DFT results

Y2NBi (P4/nmm) / DFT-PBEsol / calculated density 7.338 g/cm³ / average nearest-neighbor distance 2.478 Å / lattice parameter a 4.508 Å / cell length c 8.925 Å / average distance from the Y site to its first coordination shell 2.321 Å